Calculated properties

When CuPSe (C2221) is calculated with r²SCAN, the cell volume per atom is 19.2 Å3/atom.
We ran HSE06 on cubic Ba2O6PtTi (Fm-3m) and found that its calculated Eg^dir is 2.48 eV.